{"formula": "BaPd3Sb", "sg": "Imma", "xc": "DFT (r2SCAN)", "colour CIELAB (L*)": 75, "colour CIELAB (a*)": 5, "colour CIELAB (b*)": -2, "colour CIELAB (C*)": 5}
{"formula": "CaCu2ZnAl", "sg": "Imm2", "xc": "DFT (r2SCAN)", "colour CIELAB (L*)": 91, "colour CIELAB (a*)": -5, "colour CIELAB (b*)": 10, "colour CIELAB (C*)": 11}
{"formula": "Sc6GeAs3S2", "sg": "#12", "xc": "DFT (r2SCAN)", "colour CIELAB (L*)": 68, "colour CIELAB (a*)": -1, "colour CIELAB (b*)": 0.00, "colour CIELAB (C*)": 1}
{"formula": "Ni4Rh4Pt", "sg": "I4/mmm", "xc": "DFT (r2SCAN)", "colour CIELAB (L*)": 88, "colour CIELAB (a*)": -1, "colour CIELAB (b*)": 1, "colour CIELAB (C*)": 2}
{"formula": "CaPd3", "sg": "#139", "xc": "DFT (r2SCAN)", "colour CIELAB (L*)": 77, "colour CIELAB (a*)": 0.00, "colour CIELAB (b*)": 4, "colour CIELAB (C*)": 4}
{"formula": "Ca2Pt6BP", "sg": "Pmmn", "xc": "DFT (r2SCAN)", "colour CIELAB (L*)": 77, "colour CIELAB (a*)": -1, "colour CIELAB (b*)": 6, "colour CIELAB (C*)": 6}
{"formula": "GaAl8", "sg": "#139", "xc": "DFT (r2SCAN)", "colour CIELAB (L*)": 96, "colour CIELAB (a*)": -1, "colour CIELAB (b*)": -1, "colour CIELAB (C*)": 1}
{"formula": "SrRuZn2Ga", "sg": "#123", "xc": "DFT (r2SCAN)", "colour CIELAB (L*)": 66, "colour CIELAB (a*)": -5, "colour CIELAB (b*)": -5, "colour CIELAB (C*)": 7}
{"formula": "Zr5Si3P", "sg": "#193", "xc": "DFT (r2SCAN)", "colour CIELAB (L*)": 77, "colour CIELAB (a*)": -1, "colour CIELAB (b*)": 5, "colour CIELAB (C*)": 5}
{"formula": "TiPd2Pt", "sg": "Cmcm", "xc": "DFT (r2SCAN)", "colour CIELAB (L*)": 83, "colour CIELAB (a*)": 1, "colour CIELAB (b*)": 0.00, "colour CIELAB (C*)": 1}
{"formula": "Pt2GeBi3", "sg": "#6", "xc": "r2SCAN+rVV10", "colour CIELAB (L*)": 82, "colour CIELAB (a*)": 0.00, "colour CIELAB (b*)": -1, "colour CIELAB (C*)": 1}
{"formula": "HgS", "sg": "#136", "xc": "r2SCAN+rVV10", "colour CIELAB (L*)": 57, "colour CIELAB (a*)": 0.00, "colour CIELAB (b*)": -3, "colour CIELAB (C*)": 3}
{"formula": "La4RhAu3", "sg": "#25", "xc": "DFT (r2SCAN)", "colour CIELAB (L*)": 76, "colour CIELAB (a*)": 2, "colour CIELAB (b*)": 6, "colour CIELAB (C*)": 6}
{"formula": "Mg2PdGa", "sg": "#11", "xc": "DFT (r2SCAN)", "colour CIELAB (L*)": 86, "colour CIELAB (a*)": -1, "colour CIELAB (b*)": 6, "colour CIELAB (C*)": 6}
{"formula": "Au4In3Sb", "sg": "#25", "xc": "DFT (r2SCAN)", "colour CIELAB (L*)": 91, "colour CIELAB (a*)": 0.00, "colour CIELAB (b*)": 1, "colour CIELAB (C*)": 1}
{"formula": "HfTi3C2S2", "sg": "#156", "xc": "DFT (r2SCAN)", "colour CIELAB (L*)": 72, "colour CIELAB (a*)": 1, "colour CIELAB (b*)": 11, "colour CIELAB (C*)": 11}